Computed values

Gd2Fe12P7 (space group Pm, No. 6) by DFT (r2SCAN) => net magnetization 0.45 Bohr magnetons per atom
La2MnAgN (space group P4/mmm, No. 123) by DFT (r2SCAN) => net magnetization 0.00 Bohr magnetons per atom